Computed values

We ran scalar-relativistic Hartree-Fock on a free pair of neutral zirconium and tellurium atoms (energies in the center-of-mass system, classical scattering by the repulsive branch of the lowest state identified) (remark: not checked against measurements) and found that its σ_MT(E = 100 eV) is 5.77 Å², its σ_MT(E = 300 eV) is 3.52 Å², its σ_MT(E = 1000 eV) is 1.90 Å² and its σ_MT(E = 3000 eV) is 1.02 Å².